Simulation summary

[strained cells' levels (r2SCAN, without spin-orbit coupling)] Ge2Te3 (P-31m), temperature: 600, bands: hse06, carriers: electrons, doping: 19: electrons' deformation potential = 2.3 eV
[PBEsol] AgAsMg(110) (No. 216): surface energy = 0.66 J/m²
[r²SCAN] LiO9Sr6Y2 (No. 162): theoretical band gap = 0.00 eV
[r²SCAN] Nb4S3Se (No. 187): magnetic moment = 0.00 μB per atom
[HSE06] Sc2Ge2O7 (Fd-3m), carriers: holes: least vertical distance from the holes' band to the next, near its edge, in HSE06 = 0.00 eV
[r²SCAN] HgZnSi2P4 (I-4), (110) surface: surface energy = 0.83 J/m²
[r2SCAN+rVV10 with the gap of HSE06, with independent particles] Cd2Sb2O4IBr (Pm): film's extinction coefficient k at 193 nm = 1.44, film's refractive index n at 193 nm = 2.54
[HSE06] Ba3N3Re (No. 176): theoretical band gap = 0.00 eV
[r²SCAN] Ag2Hg (No. 71): magnetic moment = 0.00 μB per atom
[r2SCAN+DMFT at 600 K with a fixed double counting, paramagnetic, from the conductivity under 0.5 eV] Al2FeSi2 (No. 12): plasma energy of the conductivity under 0.5 eV by DMFT = 4.11 eV
[Boltzmann equation in r2SCAN+rVV10] CsInSb4 (No. 5), temperature: 300: mean lattice thermal conductivity at 300 K by the Boltzmann equation in r2SCAN = 0.84 W/(m K), lattice thermal conductivity in its worst direction at 300 K by the Boltzmann equation in r2SCAN = 0.40 W/(m K), ratio of the best direction's lattice thermal conductivity to the worst's at 300 K by the Boltzmann equation in r2SCAN = 3.26, mean width of the phonons, as a share of their frequency, at 300 K by the Boltzmann equation in r2SCAN = 2.10 %, share of the lattice thermal conductivity that is tunnelling between modes at 300 K by the Boltzmann equation in r2SCAN = 4.00 %
[strained cells' levels (r2SCAN, without spin-orbit coupling)] As3Hg4P5 (No. 1): holes' deformation potential = 0.6 eV
[a learned potential, harmonic, on a structure that the potential relaxed and DFT didn't] Na5Mn2ScF12 (P-1): lowest optical phonon at Γ (negative if imaginary) by a learned potential = 52 cm⁻¹, highest phonon at Γ without the LO shift by a learned potential = 532 cm⁻¹, lowest phonon among the waves that double the cell (negative if imaginary) by a learned potential = 46 cm⁻¹, most imaginary phonon (negative, or 0 if there is none) by a learned potential = 0 cm⁻¹, top of the phonon spectrum by a learned potential = 578 cm⁻¹, mean phonon frequency by a learned potential = 242 cm⁻¹
[HSE06] Br3Cl3GeHf (No. 146): theoretical band gap = 3.83 eV
[r²SCAN] AsMnNi (No. 129): bulk modulus = 111 GPa
[r2SCAN+U] Cu2O4Ra (No. 69): shear modulus = 27 GPa, Young's modulus = 70 GPa